Simulation summary

Bi1 Cl1 O2 Sr1 (Cmcm) was studied in r2SCAN, where its α_e equals 3.53, its E_b (electron polaron) equals 138 meV, its hole–LO-phonon Fröhlich coupling α_h equals 8.02 and its mean energy of the longitudinal polar phonons equals 39 meV.
Within r2SCAN+rVV10 and r2SCAN, Al1 Bi2 Br1 Cl4 Se2 (P-1) is found to have an α_e of 1.96, an E_b (electron polaron) of 38 meV, a polaron-renormalized electron effective mass of 0.43 m0, a hole–LO-phonon Fröhlich coupling α_h of 3.73, a binding energy E_pol of a hole polaron of 75 meV and a polaron-renormalised hole mass of 3.3 m0.